CH3C(CH2)CH3/Ru(10-15) adsorption system | optB88-vdW//rev-vdW-DF2 (remark: the same calculation in rev-vdW-DF2 missed its lab check on binding energies) | harmonic Gibbs free energy of adsorption at 10 Pa and 200 °C -0.53 eV | harmonic Gibbs free energy of adsorption at 10 Pa and 300 °C -0.27 eV | harmonic Gibbs free energy of adsorption at 10 Pa and 400 °C -0.01 eV
Mo(PhMe)2 adsorbed on Mo(110) | rev-vdW-DF2 (remark: this method missed its lab check on binding energies) | harmonic Gibbs free energy of adsorption at 10 Pa and 200 °C -0.82 eV | harmonic Gibbs free energy of adsorption at 10 Pa and 300 °C -0.55 eV | harmonic Gibbs free energy of adsorption at 10 Pa and 400 °C -0.28 eV
CH3CCH adsorbed on Si-terminated hexagonal MoSi2(10-11) | optB88-vdW//rev-vdW-DF2 (remark: the same calculation in rev-vdW-DF2 missed its lab check on binding energies) | harmonic Gibbs free energy of adsorption at 10 Pa and 200 °C -1.18 eV | harmonic Gibbs free energy of adsorption at 10 Pa and 300 °C -0.90 eV | harmonic Gibbs free energy of adsorption at 10 Pa and 400 °C -0.62 eV